Calculated properties

compound & case & functional & remark & result \\
\hline
amorphous In-Ga-Zn oxide (In:Ga:Zn = 2:1:1) & O atom (bonded to 1 In and 2 Ga at 1.80 to 2.60 Å), defect-free, quenched sample 2 & HSE06 on r2SCAN geometries & such values missed their lab check; a learned potential made the glass & ¹⁷O quadrupole coupling C_Q (eQV_zz/h) -5.66 MHz \\
OH-terminated amorphous InGaZnO$_{4}$ (6.9 OH nm⁻²) & Zr atom (in C6H17N2OZr; bonded to 2 N and O, and to 2 O of the surface) of the adsorbed product of the step O-Zr(NEtMe)3* + H2O → O-Zr(NEtMe)2(OH)* + HNEtMe (earlier: Zr(NEtMe)4 binds at O-H and loses NEtMe as HNEtMe), coverage = 0.86/nm2 & HSE06 ΔSCF on r2SCAN+rVV10 geometries & not checked against measurements; one small patch, and a learned potential made the glass; the surface is metastable, as it has a lower form; the product may have lower forms; less sure for a transition metal in a compound & core-level Zr 3d5/2 binding-energy shift (relative to Zr bonded to 4 N in gaseous Zr(NEtMe)4) 0.68 eV \\
gaseous Mo(MeCp)(CO)(NO) & name: carbonyl(methylcyclopentadienyl)(nitrosyl)molybdenum & B2GP-PLYP-D3(BJ)//ωB97X-D3(BJ) & not checked against measurements; the double hybrid and the other functionals disagree; spin-contaminated & IE_v 7.98 eV; IE_ad 7.87 eV \\
Si4O5N2 on Si(001) & Si atom (bonded to 3 O at 1.58 to 1.74 Å and 1 N at 1.69 Å; 1.8 Å from the defect's centre; 1.6 Å into the amorphous Si4O5N2 from the interface) at an N vacancy (charge +1; 3.0 Å into the amorphous Si4O5N2 from the interface) in a stack & r2SCAN ΔSCF on HSE06 geometries & atoms' shifts narrowly missed their lab check; one small model of the interface; atoms move off their sites; the frozen core made Si's shifts 12% too large in test molecules; includes this model's interface dipole & Si 2p XPS chemical shift from the mean binding energy inside the defect-free silicon 4.36 eV \\